Relaxed structures from a DFT study of Au on Zn's site in ZnSe (F-43m)

They can include metastable forms and reference structures, such as a clean host or a free molecule. Learned potentials proposed many of the starting structures, and made any amorphous part.

A periodic cell (AuSe128Zn127, charge +1, net moment 2 μB), relaxed in DD-r2SCAN (15.6% exact exchange):
256
Lattice="-11.328 11.328 11.328 11.328 -11.328 11.328 11.328 11.328 -11.328" pbc="T T T"
Se 9.781 9.91 -9.781
Zn 11.33 8.488 -8.462
Zn 8.393 11.371 -8.393
Se 9.9 7.08 -7.068
Se 12.739 9.914 -7.067
Se 9.897 12.747 -7.053
Se 7.076 15.575 -7.076
Se 7.028 9.901 -7.028
Zn 5.665 5.667 -5.666
Zn 11.332 5.663 -5.657
Zn 8.487 8.496 -5.644
Zn 5.626 11.337 -5.626
Zn 11.323 11.329 -5.641
Zn 8.48 14.173 -5.639
Se 15.578 4.246 -4.247
Se 9.913 4.251 -4.247
Se 7.073 7.076 -4.238
Se 12.745 7.08 -4.243
Se 4.225 9.906 -4.226
Se 9.908 9.911 -4.238
Se 7.07 12.745 -4.235
Se 4.247 15.578 -4.247
Zn 11.328 2.832 -2.833
Zn 2.839 5.668 -2.84
Zn 8.5 5.666 -2.829
Zn 14.161 5.661 -2.828
Zn 5.659 8.495 -2.824
Zn 11.329 8.496 -2.824
Zn 2.818 11.334 -2.819
Zn 8.489 11.329 -2.823
Zn 5.657 14.164 -2.822
Zn 2.833 16.988 -2.833
Se 1.417 4.246 -1.418
Se 7.086 4.248 -1.413
Se 12.742 4.248 -1.417
Se 18.417 4.229 -1.415
Se 4.243 7.074 -1.41
Se 9.911 7.081 -1.412
Se 1.409 9.91 -1.41
Se 7.074 9.911 -1.411
Se 4.241 12.749 -1.41
Se 9.91 12.742 -1.413
Se 1.413 15.586 -1.413
Zn 16.968 0.001 0.005
Zn 2.85 2.83 -0.042
Zn 8.504 2.831 0
Zn 14.151 2.831 0.001
Zn 19.805 2.83 0.043
Zn -0.001 5.668 0
Zn 5.661 5.657 -0.004
Zn 11.327 5.664 0
Zn 16.993 5.657 0.005
Zn 2.829 8.497 0.002
Zn 8.49 8.493 0
Zn -0.001 11.333 0
Zn 5.658 11.33 0.001
Zn 11.327 11.325 0
Zn 2.829 14.166 0.003
Zn -0.001 16.999 0
Au -0.001 22.436 0
Se 4.26 -1.414 1.412
Se 9.914 -1.418 1.421
Se 15.566 -1.417 1.42
Se 1.427 1.422 1.428
Se 7.087 1.414 1.418
Se 12.74 1.415 1.418
Se 18.38 1.419 1.43
Se -1.418 4.246 1.418
Se 4.238 4.229 1.415
Se 9.913 4.248 1.417
Se 15.568 4.248 1.413
Se 1.415 7.075 1.416
Se 7.072 7.073 1.416
Se 12.743 7.081 1.413
Se -1.411 9.91 1.41
Se 4.244 9.912 1.417
Se 9.907 9.91 1.414
Se 1.416 12.748 1.417
Se 7.074 12.747 1.415
Se -1.414 15.586 1.414
Se 4.243 15.587 1.418
Se 1.407 18.44 1.408
Zn 5.676 -2.838 2.839
Zn 11.327 -2.835 2.838
Zn 16.971 -2.832 2.841
Zn 8.504 -0.001 2.838
Zn 14.15 0.001 2.838
Zn 5.672 2.826 2.83
Zn 11.326 2.832 2.833
Zn 16.966 2.845 2.848
Zn -2.84 5.668 2.84
Zn 2.828 5.66 2.828
Zn 8.494 5.661 2.828
Zn 14.155 5.666 2.829
Zn 0.001 8.497 2.83
Zn 5.657 8.493 2.828
Zn 11.325 8.496 2.825
Zn -2.82 11.334 2.819
Zn 2.831 11.33 2.832
Zn 8.49 11.327 2.824
Zn 0.002 14.166 2.83
Zn 5.66 14.164 2.831
Zn -2.834 16.988 2.834
Zn 2.828 17.006 2.829
Zn 2.85 -0.04 2.851
Zn -0.043 2.83 2.851
Se 4.248 -4.244 4.249
Se 4.241 1.414 4.242
Se 1.414 4.229 4.238
Se 7.077 4.246 4.248
Se 12.742 4.251 4.248
Se -1.411 7.074 4.244
Se 4.244 7.072 4.245
Se 9.91 7.08 4.244
Se -4.227 9.906 4.226
Se 1.416 9.912 4.245
Se 7.076 9.911 4.244
Se -1.411 12.749 4.242
Se 9.909 12.742 4.24
Se -4.248 15.578 4.248
Se 1.417 15.587 4.244
Se 9.911 -4.255 4.256
Se 15.565 -4.252 4.254
Se 7.083 -1.417 4.252
Se 12.739 -1.417 4.254
Se 9.912 1.419 4.254
Se 15.563 1.417 4.258
Se 4.249 12.747 4.25
Zn -5.627 11.336 5.627
Zn 5.665 -5.666 5.666
Zn 2.838 -2.838 5.677
Zn 8.499 -2.835 5.67
Zn 14.152 -2.833 5.669
Zn 5.667 -0.007 5.668
Zn 11.326 0.002 5.67
Zn 2.829 2.826 5.673
Zn 8.497 2.836 5.668
Zn 14.15 2.836 5.671
Zn -5.667 5.667 5.666
Zn -0.005 5.657 5.662
Zn 5.662 5.662 5.663
Zn 11.323 5.663 5.657
Zn -2.825 8.495 5.659
Zn 2.827 8.493 5.658
Zn 8.488 8.49 5.652
Zn 0 11.33 5.659
Zn 5.66 11.321 5.661
Zn -2.823 14.164 5.658
Zn 2.83 14.163 5.661
Zn 8.497 14.154 5.656
Se -7.029 9.901 7.029
Se 7.083 -4.256 7.084
Se 12.738 -4.253 7.084
Se 4.251 -1.417 7.084
Se 9.911 -1.416 7.083
Se 1.417 1.414 7.088
Se 7.077 1.419 7.078
Se 12.738 1.421 7.087
Se -1.413 4.248 7.087
Se 4.247 4.246 7.078
Se 9.91 4.259 7.085
Se -4.239 7.076 7.074
Se 1.415 7.073 7.073
Se 7.078 7.084 7.079
Se 12.754 7.08 7.069
Se -1.412 9.911 7.075
Se 4.243 9.911 7.077
Se 9.916 9.914 7.067
Se -4.236 12.745 7.071
Se 1.414 12.747 7.075
Se 7.085 12.742 7.086
Se -7.077 15.575 7.077
Zn -8.394 11.371 8.394
Zn 8.499 -5.668 8.5
Zn 5.669 -2.835 8.5
Zn 11.326 -2.831 8.498
Zn 2.837 -0.001 8.505
Zn 8.496 0.002 8.497
Zn -0.001 2.831 8.505
Zn 5.667 2.836 8.498
Zn 11.324 2.838 8.499
Zn -2.83 5.666 8.501
Zn 2.828 5.661 8.495
Zn 8.499 5.678 8.5
Zn -5.645 8.496 8.488
Zn -0.001 8.493 8.491
Zn 5.651 8.49 8.489
Zn 11.325 8.488 8.463
Zn -2.824 11.329 8.49
Zn 2.823 11.327 8.491
Zn 8.476 11.288 8.477
Zn -5.64 14.173 8.481
Zn 5.655 14.154 8.498
Se -9.782 9.91 9.782
Se 4.255 -4.255 9.912
Se 9.912 -4.253 9.913
Se 1.42 -1.418 9.915
Se 7.082 -1.416 9.912
Se 4.253 1.42 9.913
Se 9.911 1.421 9.912
Se 1.416 4.248 9.914
Se -4.248 4.251 9.914
Se 7.084 4.259 9.911
Se -7.069 7.08 9.901
Se -1.413 7.081 9.912
Se 4.243 7.08 9.911
Se 9.92 7.112 9.921
Se -4.239 9.911 9.909
Se 1.413 9.91 9.908
Se 7.066 9.914 9.917
Se -7.054 12.746 9.898
Se -1.414 12.742 9.911
Se 4.239 12.742 9.91
Se 9.9 12.75 9.901
Zn 2.837 -2.835 11.328
Zn 8.497 -2.831 11.327
Zn 5.669 0.002 11.327
Zn -2.834 2.832 11.329
Zn 2.833 2.832 11.327
Zn 8.498 2.838 11.325
Zn -5.658 5.663 11.333
Zn -0.001 5.664 11.328
Zn 5.656 5.663 11.324
Zn -8.463 8.488 11.331
Zn -2.825 8.496 11.33
Zn 2.824 8.496 11.326
Zn 8.462 8.488 11.326
Zn -5.642 11.329 11.324
Zn -0.001 11.325 11.328
Se 7.084 -4.253 12.739
Se 4.253 -1.417 12.74
Se 1.417 1.415 12.741
Se 7.086 1.421 12.739
Se -1.418 4.248 12.743
Se 4.247 4.251 12.743
Se -4.244 7.08 12.746
Se 1.412 7.081 12.744
Se 7.068 7.08 12.755
Zn 5.668 -2.833 14.153
Zn 2.837 0.001 14.151
Zn 0 2.831 14.152
Zn 5.67 2.836 14.151
Zn -2.829 5.661 14.162
Zn 2.828 5.666 14.156
Se 4.253 -4.252 15.566
Se 1.419 -1.417 15.567
Se 4.257 1.417 15.564
Se -4.248 4.246 15.579
Se 1.412 4.248 15.569
Zn 2.84 -2.832 16.972
Zn 0.004 0.001 16.969
Zn 2.847 2.845 16.967
Zn 0.004 5.657 16.994
Se 1.429 1.418 18.381
Se -1.415 4.229 18.418
Zn 0.042 2.83 19.806

A periodic cell (AuSe128Zn127, net moment 1 μB), relaxed in DD-r2SCAN (15.6% exact exchange):
256
Lattice="-11.328 11.328 11.328 11.328 -11.328 11.328 11.328 11.328 -11.328" pbc="T T T"
Zn 5.662 5.662 -5.663
Zn 8.495 8.495 -5.678
Se 9.914 4.251 -4.252
Se 15.567 4.254 -4.251
Se 7.082 7.083 -4.255
Se 12.741 7.09 -4.267
Se 9.915 9.915 -4.27
Se 7.089 12.741 -4.267
Se 4.253 15.567 -4.251
Se 4.249 4.25 -4.24
Zn 5.679 2.839 -2.835
Zn 11.327 2.837 -2.832
Zn 16.978 2.84 -2.83
Zn 2.838 5.68 -2.835
Zn 8.503 5.672 -2.838
Zn 14.15 5.676 -2.841
Zn 5.671 8.504 -2.838
Zn 11.327 8.503 -2.846
Zn 2.836 11.328 -2.832
Zn 8.502 11.327 -2.846
Zn 5.675 14.151 -2.841
Zn 2.839 16.979 -2.83
Se 4.272 1.425 -1.414
Se 9.914 1.42 -1.414
Se 15.566 1.421 -1.415
Se 1.425 4.272 -1.414
Se 7.092 4.259 -1.418
Se 12.74 4.258 -1.419
Se 4.258 7.092 -1.418
Se 9.917 7.09 -1.422
Se 1.42 9.915 -1.414
Se 7.089 9.917 -1.422
Se 4.258 12.741 -1.419
Se 1.42 15.566 -1.415
Au -0.001 0 -0.001
Zn 5.678 0 0.001
Zn 11.327 0 0.001
Zn 16.977 0 0.001
Zn 8.502 2.841 0.002
Zn 14.153 2.841 0
Zn 2.906 2.907 -0.023
Zn -0.001 5.678 0.001
Zn 5.697 5.697 -0.005
Zn 11.327 5.675 0.001
Zn 2.841 8.503 0.002
Zn 8.51 8.51 -0.002
Zn -0.001 11.328 0.001
Zn 5.674 11.328 0.001
Zn 2.841 14.153 0
Zn -0.001 16.977 0.001
Se 7.089 1.421 1.416
Se 12.741 1.42 1.415
Se 18.383 1.425 1.416
Se 1.514 1.514 1.392
Se 4.294 4.295 1.423
Se 9.915 4.258 1.42
Se 15.563 4.259 1.419
Se 1.42 7.09 1.416
Se 7.101 7.102 1.424
Se 12.738 7.09 1.423
Se 4.258 9.915 1.42
Se 9.918 9.918 1.425
Se 1.42 12.741 1.415
Se 7.089 12.739 1.423
Se 4.258 15.563 1.419
Se 1.425 18.384 1.416
Zn 2.843 0.009 2.795
Zn 8.501 0 2.83
Zn 14.154 0 2.83
Zn 19.812 -0.01 2.795
Zn 0.009 2.843 2.795
Zn 5.677 2.84 2.832
Zn 11.327 2.837 2.833
Zn 16.975 2.839 2.836
Zn 2.839 5.677 2.832
Zn 8.504 5.675 2.842
Zn 14.152 5.672 2.84
Zn -0.001 8.502 2.83
Zn 5.675 8.505 2.842
Zn 11.328 8.503 2.848
Zn 2.836 11.328 2.833
Zn 8.502 11.328 2.848
Zn 0 14.154 2.83
Zn 5.671 14.152 2.84
Zn 2.838 16.976 2.836
Zn -0.01 19.813 2.795
Se 1.408 -1.409 4.199
Se 7.087 -1.415 4.248
Se 12.741 -1.416 4.247
Se 18.402 -1.42 4.235
Se -1.41 1.409 4.199
Se 4.253 1.42 4.235
Se 9.914 1.416 4.247
Se 15.567 1.415 4.248
Se 1.419 4.254 4.235
Se -1.416 7.088 4.248
Se 1.415 9.915 4.247
Se -1.417 12.741 4.247
Se 1.414 15.568 4.248
Se -1.42 18.402 4.235
Se 9.914 -4.251 4.254
Se 15.567 -4.254 4.252
Se 7.088 4.254 4.252
Se 12.741 4.251 4.254
Se 4.253 7.088 4.252
Se 9.914 7.09 4.268
Se -4.251 9.914 4.254
Se 7.089 9.914 4.268
Se 4.25 12.741 4.254
Se -4.255 15.567 4.252
Zn 2.82 -2.821 5.633
Zn -0.001 0 5.63
Zn -2.822 2.821 5.633
Zn 2.832 2.832 5.65
Zn 5.662 -5.662 5.664
Zn 11.326 -5.664 5.674
Zn 8.499 -2.83 5.666
Zn 14.158 -2.829 5.663
Zn 5.663 0.001 5.655
Zn 11.327 0 5.665
Zn 16.992 -0.001 5.655
Zn 8.497 2.829 5.663
Zn 14.156 2.83 5.666
Zn -5.663 5.662 5.664
Zn 0 5.663 5.655
Zn 5.665 5.666 5.665
Zn 11.328 5.664 5.674
Zn -2.831 8.499 5.666
Zn 2.828 8.498 5.663
Zn 8.506 8.507 5.697
Zn -5.665 11.327 5.674
Zn -0.001 11.328 5.665
Zn 5.664 11.329 5.674
Zn -2.829 14.158 5.663
Zn 2.83 14.157 5.666
Zn -0.002 16.992 5.655
Se 9.908 -7.074 7.094
Se 7.073 -4.239 7.077
Se 12.743 -4.24 7.082
Se 4.237 -1.413 7.061
Se 9.911 -1.413 7.082
Se 15.578 -1.414 7.075
Se 1.412 1.412 7.058
Se 7.077 1.413 7.075
Se 12.743 1.413 7.082
Se -1.414 4.238 7.061
Se 4.244 4.245 7.073
Se 9.912 4.24 7.082
Se -4.24 7.074 7.077
Se 1.413 7.077 7.075
Se 7.077 7.078 7.087
Se 12.747 7.074 7.094
Se -7.075 9.908 7.094
Se -1.414 9.912 7.082
Se 4.239 9.913 7.082
Se 9.918 9.919 7.13
Se -4.241 12.743 7.082
Se 1.413 12.744 7.082
Se 7.074 12.748 7.094
Zn 11.318 -8.484 8.534
Zn 8.487 -5.651 8.498
Zn 5.652 -2.823 8.487
Zn 11.328 -2.826 8.5
Zn 2.824 0 8.482
Zn 8.491 0 8.496
Zn 0 2.825 8.482
Zn 5.655 2.824 8.49
Zn 11.327 2.826 8.5
Zn 8.489 5.648 8.493
Zn -2.824 5.652 8.487
Zn 2.824 5.656 8.49
Zn -5.651 8.488 8.498
Zn -0.001 8.491 8.496
Zn 5.647 8.489 8.493
Zn 11.337 8.484 8.534
Zn -8.485 11.318 8.534
Zn -2.827 11.328 8.5
Zn 2.826 11.328 8.5
Zn 8.484 11.337 8.534
Se 9.812 -9.813 9.937
Se 7.032 -7.033 9.906
Se 4.225 -4.226 9.906
Se 9.907 -4.238 9.913
Se 1.409 -1.41 9.904
Se 7.069 -1.413 9.909
Se -1.41 1.409 9.904
Se 4.238 1.411 9.906
Se 9.907 1.413 9.914
Se -4.226 4.226 9.906
Se 1.41 4.238 9.906
Se 7.068 4.235 9.91
Se -7.034 7.033 9.906
Se -1.413 7.069 9.909
Se 4.235 7.069 9.91
Se 9.902 7.056 9.914
Se -9.813 9.813 9.937
Se -4.239 9.907 9.913
Se 1.413 9.908 9.914
Se 7.055 9.902 9.914
Zn 5.63 -5.63 11.334
Zn 2.817 -2.818 11.331
Zn 8.486 -2.825 11.327
Zn -0.001 0 11.329
Zn 5.653 0 11.329
Zn -2.818 2.817 11.331
Zn 2.817 2.817 11.326
Zn 8.486 2.825 11.33
Zn -5.631 5.63 11.334
Zn 5.63 5.63 11.323
Zn -0.001 5.653 11.329
Zn 8.421 8.421 11.305
Zn -2.826 8.487 11.328
Zn 2.825 8.487 11.33
Zn 8.42 -8.421 11.353
Zn -8.421 8.421 11.353
Se 9.902 -7.056 12.744
Se 7.068 -4.236 12.747
Se 9.907 -1.413 12.743
Se 7.069 1.413 12.748
Se 9.907 4.238 12.744
Se -4.236 7.069 12.747
Se 1.412 7.069 12.748
Se 9.813 9.813 12.72
Se -7.056 9.902 12.744
Se -1.414 9.908 12.743
Se 4.238 9.907 12.744
Se 4.238 -1.411 12.751
Se 1.409 1.41 12.753
Se -1.411 4.238 12.751
Se 4.225 4.226 12.752
Se 7.033 7.033 12.751
Zn 8.489 -5.648 14.164
Zn 5.655 -2.824 14.168
Zn 2.824 -0.001 14.176
Zn 8.491 0 14.161
Zn -0.001 2.825 14.176
Zn 5.652 2.823 14.17
Zn -2.825 5.656 14.168
Zn 2.823 5.652 14.17
Zn 8.487 5.651 14.159
Zn -5.648 8.489 14.164
Zn -0.001 8.491 14.161
Zn 5.65 8.488 14.159
Se 7.077 -7.078 15.57
Se 4.244 -4.245 15.584
Se 1.412 -1.412 15.599
Se -1.413 1.412 15.599
Se 4.237 1.413 15.596
Se -4.246 4.245 15.584
Se 1.413 4.238 15.596
Se -7.079 7.078 15.57
Zn 2.832 -2.833 17.008
Zn -0.001 0 17.027
Zn -2.833 2.832 17.008
Zn 2.82 2.821 17.024
Se 1.408 1.409 18.458

A periodic cell (AuSe128Zn127, charge -1), relaxed in DD-r2SCAN (15.6% exact exchange):
256
Lattice="-11.328 11.328 11.328 11.328 -11.328 11.328 11.328 11.328 -11.328" pbc="T T T"
Se 9.84 9.841 -9.841
Zn 11.301 8.493 -8.492
Zn 8.492 11.302 -8.492
Se 9.907 7.056 -7.055
Se 7.055 9.907 -7.055
Zn 5.659 5.66 -5.659
Zn 11.325 5.653 -5.653
Zn 8.49 8.491 -5.666
Zn 5.652 11.326 -5.653
Se 15.57 4.252 -4.252
Se 9.911 9.912 -4.253
Se 4.252 15.57 -4.252
Se 4.245 4.246 -4.245
Se 9.911 4.238 -4.237
Se 7.075 7.076 -4.242
Se 12.744 7.08 -4.248
Se 4.237 9.912 -4.237
Se 7.08 12.744 -4.248
Zn 5.653 2.824 -2.823
Zn 11.329 2.826 -2.825
Zn 16.994 2.837 -2.837
Zn 2.823 5.654 -2.823
Zn 8.494 5.661 -2.83
Zn 14.157 5.667 -2.833
Zn 5.66 8.494 -2.83
Zn 11.326 8.498 -2.839
Zn 2.825 11.329 -2.825
Zn 8.497 11.326 -2.839
Zn 5.666 14.158 -2.834
Zn 2.837 16.994 -2.837
Se 4.24 1.417 -1.416
Se 9.908 1.413 -1.413
Se 15.581 1.416 -1.416
Se 1.416 4.241 -1.416
Se 7.079 4.248 -1.416
Se 12.745 4.247 -1.414
Se 4.247 7.08 -1.416
Se 9.913 7.081 -1.417
Se 1.413 9.909 -1.413
Se 7.08 9.914 -1.417
Se 4.247 12.745 -1.414
Se 1.416 15.582 -1.416
Au -0.001 0 0
Zn 5.644 0 0
Zn 11.327 0 0
Zn 17.011 0 0
Zn 2.835 2.836 0.027
Zn 8.489 2.83 0.002
Zn 14.166 2.83 -0.002
Zn -0.001 5.645 0
Zn 5.674 5.675 0.003
Zn 11.327 5.664 0
Zn 2.83 8.489 0.002
Zn 8.502 8.503 -0.001
Zn -0.001 11.328 0
Zn 5.663 11.328 0
Zn 2.83 14.167 -0.002
Zn -0.001 17.011 0
Se 4.24 -1.417 1.417
Se 9.908 -1.413 1.413
Se 15.581 -1.416 1.416
Se 7.074 1.416 1.416
Se 12.746 1.413 1.413
Se 18.415 1.417 1.417
Se -1.417 4.24 1.417
Se 9.91 4.247 1.415
Se 15.576 4.248 1.416
Se 4.272 4.273 1.421
Se 1.415 7.075 1.416
Se 7.09 7.09 1.417
Se 12.742 7.081 1.418
Se -1.414 9.909 1.413
Se 4.247 9.911 1.415
Se 9.914 9.915 1.419
Se 1.413 12.747 1.413
Se 7.08 12.743 1.417
Se -1.417 15.582 1.416
Se 4.247 15.577 1.416
Se 1.416 18.416 1.417
Se 1.487 1.487 1.487
Zn 5.653 -2.824 2.824
Zn 11.329 -2.825 2.826
Zn 16.994 -2.837 2.837
Zn 2.835 0.026 2.835
Zn 8.488 0.002 2.83
Zn 14.166 -0.002 2.83
Zn 0.026 2.835 2.835
Zn 5.661 2.837 2.837
Zn 11.326 2.826 2.826
Zn 17.002 2.824 2.824
Zn -2.824 5.654 2.824
Zn 2.837 5.662 2.837
Zn 8.498 5.667 2.834
Zn 14.161 5.661 2.83
Zn 0.001 8.489 2.831
Zn 5.666 8.498 2.834
Zn 11.329 8.498 2.839
Zn -2.826 11.329 2.826
Zn 2.825 11.327 2.826
Zn 8.497 11.33 2.839
Zn -0.002 14.167 2.83
Zn 5.661 14.162 2.83
Zn -2.838 16.994 2.837
Zn 2.823 17.002 2.824
Se 4.245 -4.245 4.246
Se 9.911 -4.238 4.238
Se 1.416 -1.417 4.241
Se 7.079 -1.416 4.248
Se 12.745 -1.414 4.247
Se -1.417 1.417 4.241
Se 9.91 1.415 4.247
Se 15.576 1.416 4.248
Se -4.246 4.246 4.246
Se 12.744 4.238 4.238
Se -1.417 7.08 4.248
Se 9.911 7.081 4.249
Se -4.238 9.912 4.238
Se 1.414 9.911 4.247
Se 7.08 9.912 4.249
Se -1.415 12.746 4.247
Se 4.237 12.744 4.238
Se 1.416 15.577 4.248
Se 15.57 -4.252 4.252
Se 4.272 1.421 4.273
Se 1.42 4.273 4.273
Se 7.085 4.252 4.252
Se 4.252 7.086 4.252
Se -4.253 15.57 4.252
Zn -0.001 0 5.645
Zn 5.659 -5.659 5.66
Zn 11.325 -5.653 5.653
Zn 2.823 -2.824 5.654
Zn 8.494 -2.83 5.661
Zn 14.157 -2.834 5.667
Zn 5.674 0.003 5.675
Zn 11.327 0 5.664
Zn -2.824 2.824 5.654
Zn 2.837 2.837 5.662
Zn 8.497 2.834 5.667
Zn 14.161 2.83 5.661
Zn -5.66 5.66 5.66
Zn 0.002 5.675 5.675
Zn 5.668 5.669 5.669
Zn 11.33 5.653 5.653
Zn -2.83 8.494 5.661
Zn 2.833 8.498 5.667
Zn 8.504 8.504 5.675
Zn -5.654 11.326 5.653
Zn 0 11.328 5.664
Zn 5.653 11.33 5.653
Zn -2.834 14.158 5.667
Zn 2.829 14.162 5.661
Se 9.907 -7.055 7.056
Se 7.075 -4.242 7.076
Se 12.744 -4.248 7.081
Se 4.247 -1.416 7.079
Se 9.913 -1.417 7.081
Se 1.416 1.416 7.075
Se 7.09 1.417 7.09
Se 12.742 1.418 7.081
Se -1.417 4.248 7.079
Se 9.911 4.249 7.081
Se 4.252 4.252 7.086
Se -4.243 7.076 7.076
Se 1.416 7.09 7.091
Se 7.082 7.083 7.083
Se 12.748 7.056 7.056
Se -7.056 9.908 7.056
Se -1.418 9.914 7.081
Se 4.248 9.912 7.081
Se 9.911 9.911 7.088
Se -4.249 12.744 7.081
Se 1.417 12.743 7.081
Se 7.055 12.749 7.056
Zn 11.301 -8.492 8.493
Zn 8.49 -5.666 8.491
Zn 5.661 -2.83 8.494
Zn 11.325 -2.839 8.498
Zn 2.83 0.002 8.489
Zn 8.502 -0.001 8.503
Zn 0.001 2.83 8.489
Zn 5.666 2.834 8.498
Zn 11.329 2.839 8.498
Zn -2.83 5.661 8.494
Zn 2.833 5.667 8.498
Zn 8.504 5.674 8.504
Zn -5.667 8.491 8.491
Zn -0.002 8.503 8.503
Zn 5.674 8.504 8.505
Zn 11.354 8.493 8.493
Zn -8.493 11.302 8.493
Zn -2.839 11.326 8.498
Zn 2.838 11.33 8.498
Zn 8.492 11.354 8.493
Se 9.84 -9.841 9.841
Se -9.841 9.841 9.841
Se 7.055 -7.055 9.908
Se 9.911 -4.253 9.912
Se 4.237 -4.238 9.912
Se 1.413 -1.413 9.909
Se 7.08 -1.417 9.914
Se -1.414 1.413 9.909
Se 4.247 1.415 9.911
Se 9.914 1.419 9.915
Se -4.238 4.238 9.912
Se 1.414 4.247 9.911
Se 7.08 4.249 9.912
Se -7.056 7.056 9.908
Se -1.418 7.081 9.914
Se 4.248 7.081 9.912
Se 9.911 7.088 9.912
Se -4.254 9.912 9.912
Se 1.419 9.915 9.915
Se 7.087 9.911 9.912
Zn 8.492 -8.493 11.302
Zn 5.653 -5.653 11.326
Zn 2.825 -2.825 11.329
Zn 8.497 -2.839 11.326
Zn 0 0 11.328
Zn 5.664 0 11.328
Zn -2.826 2.826 11.329
Zn 2.825 2.826 11.327
Zn 8.497 2.839 11.33
Zn -5.654 5.653 11.326
Zn 0 5.664 11.328
Zn 5.653 5.653 11.331
Zn -8.493 8.493 11.302
Zn -2.839 8.498 11.326
Zn 2.838 8.498 11.33
Zn 8.492 8.493 11.355
Se 7.08 -4.248 12.744
Se 4.247 -1.414 12.746
Se 1.413 1.413 12.747
Se 7.08 1.418 12.743
Se -1.415 4.247 12.745
Se 4.237 4.238 12.745
Se -4.249 7.08 12.744
Se 1.417 7.081 12.743
Se 7.055 7.056 12.749
Zn 5.666 -2.833 14.158
Zn 2.83 -0.002 14.167
Zn -0.002 2.83 14.167
Zn 5.661 2.83 14.162
Zn -2.834 5.667 14.158
Zn 2.829 5.661 14.162
Se 4.252 -4.252 15.57
Se 1.415 -1.416 15.582
Se -1.417 1.416 15.582
Se 4.247 1.416 15.577
Se 1.416 4.248 15.577
Se -4.253 4.252 15.57
Zn 2.837 -2.837 16.995
Zn -0.001 0 17.012
Zn -2.838 2.837 16.995
Zn 2.823 2.824 17.002
Se 1.416 1.417 18.416
